Simulation summary

formula, symmetry, system, theory, remark, formation energy [eV per atom], experiment
TiAlO3, R3c, -, r2SCAN, doubtful: it includes the strain energy of another functional's geometry, -3.16, -
MnAu2, I4/mmm, -, PBE, -, -0.13, -
MoAg, R-3m, -, PW91, -, 0.50, -
Pb3SnC2, P-3m1, -, r2SCAN, -, 0.87, -
Sn4SSeTe2, C2/m, -, PET-OMAD-S (machine-learned potential), -, -0.36, -
NbMo2Si6, C2/m, -, LDA, doubtful: it includes the strain energy of another functional's geometry, -0.55, -
W4Se3Te5, Pm, -, PBE, doubtful: it includes the strain energy of another functional's geometry, -0.23, -
spinel CdY2S4, Fd-3m, -, PET-MAD-S 1.6+D3(BJ) (machine-learned potential), -, -2.05, -
ZrSiGe2, P-4m2, -, r2SCAN, -, 0.23, -
PbSrNb2O6, P4/mmm, -, PBE, -, -2.40, -
cubic perovskite sodium niobate, -, -, WC, doubtful: it includes the strain energy of another functional's geometry, -2.52, NaNbO3 (Pbcm): formation enthalpy = -1315.9 kJ/mol (298 K)
ScYAl2N4, Pm, -, PBE, -, -1.32, -
AuO2, Fmmm, started as Fmmm (form 1), optB88-vdW, -, 0.27, -
Pb7Se6Te, C2/m, -, PBEsol, -, -0.51, -
CdHg2ZnTe4, Pmm2, -, SevenNet-0 (machine-learned potential), -, -0.33, -
SnGeSe2, P21/m, -, PBE+SOC, doubtful: it includes the strain energy of another functional's geometry, -0.34, -